compound  space group  method  result
MAB phase manganese aluminum boride (151) surface  Cmmm, No. 65  DFT-r2SCAN  work function 4.54 eV
Li3Ag2Al5S10  Pna21, No. 33  r²SCANh  volume per atom 20.4 Å3/atom
VAu4  I4/m, No. 87  DFT-r2SCAN  formation enthalpy -0.09 eV per atom
AgCoF5  C2/c  r²SCAN+U+rVV10  theoretical density 4.70 g/cc; decomposition energy ΔEd (compound minus competing phases) 13 meV/atom